Computed values

Q: What does DFT-HSE06 give for the (110) surface plane of Au3PdHf2 [P4mm, tetragonal] (film 7.4 angstroms in thickness)?
A: The work function is 4.49 eV.

Task: estimate the vdW-DF2 result for the (100) surface plane of Ni2YLa2B2N3 [I4/mmm, tetragonal] (film 5.5 angstroms in thickness).
Answer: work function 3.40 eV

Q: What does DFT-PBEsol give for the (11-20) surface of Al2C [P63/mmc] (9.3 Å film)?
A: The work function is 4.20 eV.

Q: What does HISS give for the (001) surface plane of Mg2Si (magnesium silicide) [Pnma, orthorhombic] (film 16.0 angstroms in thickness)?
A: The work function is 3.70 eV.